We ran PBEsol on Si at the coherent twin boundary of a Σ3 (111)[1-10] symmetric tilt bicrystal of fcc Cu (solute coverage of 1.51 nm⁻²) (remark: the same calculation in r2SCAN missed its lab check; the solute's site lies off the boundary plane) and found that its E_seg at the most stable site (reference: most stable site in bulk Cu, negative = bound) is -0.02 eV.